Computed values

When Ru(0001) on MoN(10−10) (δ-MoN structure) is calculated with r2SCAN+rVV10, the work of separation is 3.66 J/m², the work of adhesion (at most twice the metal's surface energy) is 3.66 J/m², the contact angle is 82.6 degrees and the spacing is 1.68 Å. We ran r2SCAN+rVV10 on a film of K2SiF6(111) [Fm-3m] on Si(110) [Fd-3m], lattice match 2 and found that its work of separation is 0.140 J/m², its shortest distance across is 3.25 Å and its interface dipole is -0.576 eV. When a film of CaZrO3(010) [Pnma] on InN(10-10) [P6_3mc] is calculated with r2SCAN+rVV10, the work of separation is 1.27 J/m², the shortest distance across is 2.12 Å and the interface dipole is -0.183 eV. When Fm-3m Pt(111) on P4/mcc TaTe4(100), fit 2 is calculated with r2SCAN+rVV10, the work of separation is 1.64 J/m², the shortest distance across is 2.54 Å and the contact potential is 0.979 eV. When R-3m B(11-20) on F-43m LiZnN(110) is calculated with r2SCAN+rVV10, the work of separation is 3.35 J/m², the shortest distance across is 1.48 Å and the interface dipole is 1.12 eV. We ran r2SCAN+rVV10 on a film of W5Si3(100) [I4/mcm] on BaAgSb(10-10) [P6_3/mmc] (remark: this method failed a lab check: work of separation) and found that its work of separation is 1.43 J/m². When I-42d ZnSiAs2(100) on P4/nmm CaHI(001) is calculated with r2SCAN+rVV10, the work of separation is 0.203 J/m², the shortest distance across is 3.53 Å and the interface dipole is -0.0107 eV. When P63mc CdSe(11-20) on Fm-3m PbTe(100) is calculated with r2SCAN+rVV10, the work of separation is 0.305 J/m², the shortest distance across is 2.97 Å and the interface dipole is 0.374 eV. When P63/m Ti3Se4(10-10) on P63/mmc Hf(0001) is calculated with r2SCAN+rVV10, the work of separation is 2.27 J/m², the shortest distance across is 2.57 Å and the contact potential is -0.00248 eV. When a film of Cu2HgSiTe4(001) [I-42m] on Li3TaO4(001) [C2/c] is calculated with r2SCAN+rVV10, the work of separation is 0.603 J/m², the shortest distance across is 1.95 Å and the interface dipole is 0.165 eV. When I41/amd YPO4(100) on R-3m NaYS2(0001) is calculated with r2SCAN+rVV10, the work of separation is 0.340 J/m², the shortest distance across is 2.32 Å and the interface dipole is 0.533 eV. When a film of NbRuSb(100) [F-43m] on Si(100) [Fd-3m], lattice match 2 is calculated with r2SCAN+rVV10, the work of separation is 2.61 J/m², the shortest distance across is 2.36 Å and the interface dipole is -0.951 eV. We ran r2SCAN+rVV10 on Fm-3m LaSe(100) on Pbca PdS2(001) (remark: this method failed a lab check: work of separation) and found that its work of separation is 1.31 J/m². When a film of Lu2WO6(100) [P2/c] on ZnO(11-20) [P6_3mc] is calculated with r2SCAN+rVV10, the work of separation is 1.46 J/m², the shortest distance across is 2.04 Å and the interface dipole is -1.14 eV. We ran r2SCAN+rVV10 on a film of Li(100) [Im-3m] on Al(100) [Fm-3m] and found that its work of separation is 1.77 J/m², its shortest distance across is 2.78 Å and its contact potential is -1.33 eV. When P4/nmm Ba2OTe(001) on C2/c SrSiO3(11-1) is calculated with r2SCAN+rVV10, the work of separation is 0.383 J/m², the shortest distance across is 2.70 Å and the interface dipole is -0.198 eV.